Computed values

At the HSEsol level, Ge substituting for Sn in SrAuZn2Sn (I4mm) (20% Ge) shows a near-Fermi-level density of states (DOS, window half-width ≈ 0.4 eV) of 0.285 states/eV per atom. According to PBEsol, a (101̄0)-oriented surface of Cu2 Sn1 Sr1 (No. 194) (7.6 Å thick) has a calculated bandgap energy of 0.0 eV. At the PBEsol level, Ca1 O4 W1 (No. 88) shows a calculated bandgap energy of 4.1 eV. According to r2SCAN, the (10-10) surface of Hf6PtP2 (P-62m) (12.7 Å film) has an average nearest-neighbor distance ⟨dNN⟩ of 2.680 Å, a separation of the film's two opposite outermost atomic planes of 11.09 Å and a smallest interatomic separation of 2.598 Å. At the rVV10 level, a sheet of Pt5Se9Te (Cm) (1 layer) (remark: doubtful) shows a valence band maximum below the vacuum level of 5.6 eV. According to vdW-DF-C09, a neutral S monovacancy (V_S) in C2 In1 S1 Zr4 (No. 187) (32-atom supercell, elemental reference states) (remark: doubtful: it includes the strain energy of another functional's geometry) has a formation energy E_f of 5.2 eV. According to PBEsol, a (110)-oriented surface of Au1 Ga1 Zn4 (No. 123) (9.7 Å thick) (remark: doubtful) has a near-Fermi-level density of states (DOS, window half-width ≈ 0.2 eV) of 0.273 states/eV per atom. At the HSE06 level, a (101)-oriented surface of Fe4 Ga1 Ti5 (No. 123) (8.6 Å thick) (remark: doubtful: it includes the strain energy of another functional's geometry) shows a surface energy per unit area of 2.8 J/m². According to PBEsol, a (110)-oriented surface of Pu1 Ru1 (No. 221) (9.4 Å thick) (remark: doubtful) has a workfunction of 3.1 eV. At the PET-OMat-S (machine-learned potential) level, Ti replacing Nb (Ti_Nb) in Nb1 Sb1 Ta2 (No. 131) (site fraction 1/8) shows a substitution energy E_sub of -0.3 eV. At the HSE06 level, Cl replacing C (Cl_C) (site 4 of 4) in C3 Ta2 Ti1 (No. 164) (site fraction 1/24) shows a substitution energy E_sub of 3.4 eV. At the PBEsol level, TaMnFeSn (F-43m) shows a K0 of 230 GPa. According to PBEsol, a (101̄0)-oriented surface of Al1 Sc2 Zn3 (No. 194) (4.5 Å thick) has a near-Fermi-level density of states (DOS, window half-width ≈ 0.2 eV) of 1.141 states/eV per atom. According to HSE12s, a neutral Mg monovacancy (V_Mg) (11-fold site) in Ba1 Ga4 Mg6 (No. 187) (supercell size: 33 atoms) has a near-Fermi-level density of states (DOS, window half-width ≈ 0.4 eV) of 0.299 states/eV per atom. At the vdW-DF-cx level, Ti3Ni4Ge2Sn2 (Immm) (remark: doubtful: it includes the strain energy of another functional's geometry) shows a heat of formation of -0.4 eV per atom. According to r2SCAN, Pb replacing Ga (Pb_Ga) (next to 4 P) in Al4 As1 Ga3 P6 (No. 160) (site fraction 1/9) has a calculated widest gap in the density of states around EF of 0.781 eV and a calculated energy separation between the highest filled and lowest empty states of 0.000 eV. According to PBEsol, Ce replacing Ba (Ce_Ba) in rock-salt BaO (25% Ce doping) has an a-axis length of 5.412 Å, a mean dopant–neighbour distance over the 6 closest atoms of 2.709 Å and a change in average atomic volume of -4.163 %. According to r²SCAN+D3(BJ), a two-dimensional (2D) nanosheet of Te6 V1 Zr2 (No. 12) (1L) has an average nearest-neighbor distance ⟨dNN⟩ of 2.816 Å, a thickness between the outermost atoms of 3.618 Å, an a-axis length of 3.913 Å and a unit-cell parameter b of 19.95 Å. According to HSE06, a neutral Tl-on-K antisite defect (Tl_K) in Cl3 K2 Tl1 (No. 71) (supercell size: 30 atoms) has a mean outward NN displacement Δr around the defect of 0.057 Å and a maximum host-atom displacement of 0.068 Å. At the PBEsol level, a (100)-oriented surface of La2 Mg1 Y1 (No. 12) (10.5 Å thick) shows a calculated bandgap energy of 0.0 eV. At the HSE06 level, As1 Ga6 P5 (No. 157) shows a calculated smallest valence-to-conduction band gap at the same k-point of 1.993 eV. According to r2SCAN, Ge7 Si2 Sn3 (No. 156) (remark: doubtful) has a near-Fermi-level density of states (DOS, window half-width ≈ 0.4 eV) of 0.155 states/eV per atom. According to r²SCAN+D3(BJ)-ATM, a neutral Zn monovacancy (V_Zn) (site 1 of 4) in Ca1 Sc2 Zn9 (No. 12) (36-atom supercell, elemental reference states) has a formation energy E_f of 1.9 eV. At the PBEsol level, Pb replacing Ag (Pb_Ag) in Ag1 Cu1 Ga4 (No. 123) (site fraction 1/4) shows a substitution energy E_sub of 0.8 eV. At the r2SCAN level, a neutral P monovacancy (V_P) in Ba2 Hg1 P1 Sb1 (No. 2) (supercell size: 30 atoms) shows a maximum host-atom displacement of 0.649 Å. According to optB88-vdW, Ge replacing N (Ge_N) in Be1 Li1 N1 (No. 14) (site fraction 1/16) has a cell spin magnetic moment of 1 Bohr magnetons and a maximum site-projected spin moment of 0.282 Bohr magnetons. At the HSE06 level, a neutral Zr-on-Mo antisite defect (Zr_Mo) in In3 Mo1 Zr4 (No. 123) (supercell size: 32 atoms) shows a near-Fermi-level density of states (DOS, window half-width ≈ 0.4 eV) of 0.536 states/eV per atom. At the PET-OMat-S (machine-learned potential) level, Ag8 Au1 Pt2 (No. 12) shows a K0 of 111 GPa. According to PBEsol, Ru1 Ta3 (No. 123) has a R at 589 nm of 55.02 %, a refractive index at a wavelength of 589 nm of 3.165 and a refractive index at a wavelength of 193 nm of 1.454. According to r²SCAN+SOC, a neutral Au monovacancy (V_Au) (site 5 of 7) in Au12 Cu1 In3 (No. 38) (32-atom supercell, elemental reference states) (remark: doubtful: it includes the strain energy of another functional's geometry) has a formation energy E_f of 0.2 eV. According to PBEsol, Co1 Mn2 Si1 (No. 139) (remark: doubtful) has a near-Fermi-level density of states (DOS, window half-width ≈ 0.4 eV) of 0.667 states/eV per atom, a spin polarization P close to the Fermi level of 72.69 % and a maximum site-projected spin moment of 2.619 Bohr magnetons. At the MACE-MPA-0 (machine-learned potential) level, Ba1 Cu2 O6 Sr3 (No. 5) shows a K0 of 93 GPa.